compound; symmetry; theory; remark; result
Cu2MnCl4; I-4; HSE06; -; V/N 23.5 Å3/atom
TiMo5Ir2; P-4m2; HSE06; doubtful: it includes the strain energy of another functional's geometry; formation energy per atom -0.24 eV/atom
hexagonal NbFeAs; P-62m; PBEsol; "not the ground state; without LO-TO splitting"; ω_max(Γ) 302 1/cm
triclinic NaAgTa2N4; P1; PBEsol; doubtful: it relaxed to a cell whose proportions differ from the given one's by over 8%; V/N 14.9 Å3/atom